Calculated properties

At the RPBE//r2SCAN+rVV10 level, the etch step CF3I(g) → CF3 (on 1 O and 1 Ti) + I (on 1 Ti), with the surface's Ti-O parted (CF3I breaking its C-I bond) on pristine anatase TiO₂(001) (1.28 nm² slab cell) (remark: not checked against measurements; the surface is metastable, as it has a lower form) shows a forward activation barrier starting from the adsorbed reactant of 1.89 eV, a transition-state energy relative to the separated reactants of 1.59 eV and an energy barrier for the back reaction of 2.98 eV.

At the ωB97M-V//r2SCAN+rVV10 with a CCSD(T) cluster correction level, the reaction Si3H8(g) + H* → SiH3* + Si2H6(g) (exchange with a surface group; the two bonds swap partners) at a surface Sn atom next to Ge on hydrogen-terminated Ge(001)-2×1 surface (in-plane supercell area 2.56 nm²) (remark: not checked against measurements) shows a surface reaction barrier from the adsorbed reactant, E_act of 2.03 eV, a transition-state energy relative to the separated reactants of 1.44 eV, an E_a,rev (from adsorbed products) of 2.29 eV and an overall energy barrier including desorption (largest rise from any state to a later one) of 2.03 eV.